Computed values

Crystal & Symmetry & Case & Method & Remark & Result \\
\hline
Cu2NiPbS4 & I-4 & +1.6% uniaxial strain along [001] & GGA-PBEsol & doubtful & c-axis length 10.57 angstrom \\
TiMoC & P3m1 & -1.2% biaxial strain in the (10-10) plane & GGA-PBE & - & c-axis length 4.762 angstrom; ρ$_{calc}$ 6.916 g/cm³; mean distance to the closest neighbouring atom 2.106 angstrom; shortest C nearest-neighbour distance 2.102 angstrom; distance from carbon to the furthest atom in its first coordination sphere 2.129 angstrom; (10$\bar{1}$0) out-of-plane strain 1.097 % \\